Calculated properties

According to PET-OMat-S (machine-learned potential), Fe$_6$Pt$_5$Ni (Immm, no. 71) has a formation enthalpy of -0.21 eV per atom.
At the PBEsol level, Rh$_3$Co$_4$(11-20) (R3m, no. 160) (slab thickness = 3.9 Å) shows a net magnetic moment μ of 1.14 Bohr magnetons per atom.
At the r²SCAN level, a neutral O interstitial in Ni$_2$B (Pnma, no. 62) (24-atom supercell, Ni-rich conditions) shows a formation energy E$_f$ of 0.83 eV.
According to vdW-DF-cx, a (110) film of MoNi2Zn (about 7 Å thick) has an electronic density of states near the Fermi level (within about 0.2 eV) of 0.719 states/eV per atom.
At the HSE06 level, Si$_4$C (I4$_1$/amd, no. 141) shows an electronic density of states near the Fermi level (within about 0.4 eV) of 0.047 states/eV per atom.
At the r²SCAN level, a neutral Te interstitial in TeSe5 (C2) (36-atom cell, Te-rich) (remark: doubtful: it includes the strain energy of another functional's geometry) shows a formation energy E$_f$ of 2.80 eV.
At the HISS level, WMo2C3 (P-62m) shows an electronic density of states near the Fermi level (within about 0.4 eV) of 0.128 states/eV per atom.
According to PBEsol, Cd substituting for Mn in TiMnRhSn (F-43m) (1 in 8) (remark: doubtful) has a net spin magnetic moment per cell of 0.251 μ_B and a max. atomic spin moment m$_s$ of 0.061 μ_B.
At the PBEsol level, a substitutional Ge impurity at the Ga site in ordered Nb$_2$In$_{0.5}$Ga$_{0.5}$B (P-6m2, no. 187) (substituted fraction x = 1/4) shows a substitution energy E$_{sub}$ of -0.33 eV.
At the optB88-vdW level, the (100) surface of TaFe2Pt (I-4m2) (7.4 Å film) shows a net magnetic moment μ of 0.97 Bohr magnetons per atom.
According to r²SCAN, Y$_7$Pd$_2$Se$_2$(010) (Imm2, no. 44) (slab thickness = 15.2 Å) has a work function φ of 3.60 eV.
At the PBEsol level, the (10-10) surface of Fe2Ge (P-62m) (11.4 Å film) shows an electronic density of states near the Fermi level (within about 0.2 eV) of 0.807 states/eV per atom, a spin polarisation of the electronic states near the Fermi level of -56.98 % and a max. atomic spin moment m$_s$ of 2.542 μ_B.
According to WC, AgAl$_4$ (I4/mmm, no. 139) (remark: doubtful) has an electronic density of states near the Fermi level (within about 0.4 eV) of 0.343 states/eV per atom.
According to PET-OMat-S (machine-learned potential), SrAuP(11-20) (P-6m2, no. 187) (slab thickness = 10.6 Å) has a γ$_{surf}$ of 0.72 J m⁻².
At the r²SCAN+rVV10 level, Mg$_3$PdAu(110) (Cmcm, no. 63) (slab thickness = 9.0 Å) (remark: doubtful: it includes the strain energy of another functional's geometry) shows a γ$_{surf}$ of 1.29 J m⁻².
According to r²SCAN, a neutral vacant Rh site (site 2 of 5) in WRh$_5$ (Amm2, no. 38) (36-atom supercell, W-rich conditions) has a formation energy E$_f$ of 1.78 eV.
At the r²SCAN level, YHfIr$_2$(110) (P4/mmm, no. 123) (slab thickness = 4.5 Å) shows an electronic density of states near the Fermi level (within about 0.2 eV) of 0.552 states/eV per atom.
At the r²SCAN level, CsCu$_2$Cl$_2$I(100) (P2$_1$/m, no. 11) (slab thickness = 21.2 Å) shows an electron affinity χ of 2.08 eV.
According to HSE06, CaFe$_3$O$_4$ (Pm-3m, no. 221) (remark: doubtful: it includes the strain energy of another functional's geometry) has a formation enthalpy of -1.78 eV per atom.
At the rVV10 level, a substitutional Sn impurity at the Sb site (site 1 of 3) in hexagonal Sb$_2$Te (P-3m1, no. 164) (substituted fraction x = 1/24) shows a substitution energy E$_{sub}$ of 0.11 eV.
At the vdW-DF2 level, CuZnOS(11-20) (P3m1, no. 156) (slab thickness = 6.6 Å) shows a calculated E$_{gap}$ of 0.00 eV.
At the PBEsol level, TiIn$_3$(100) (I4/mmm, no. 139) (slab thickness = 8.3 Å) shows a work function φ of 4.29 eV.
According to PBEsol, Rh$_3$Cu$_3$Ag (Cmcm, no. 63) has an average volume per atom of 13.1 Å³ per atom.
According to PBEsol+D3(BJ), the (100) surface of alpha-cristobalite GeO2 (P41212) (12.5 Å film) has an IP of 7.80 eV.